Computed values

- TiTa5W6 (Immm), (001) surface, 20.3 Å film: HSE06 (remark: doubtful: it includes the strain energy of another functional's geometry) surface energy σ 3.13 J m⁻²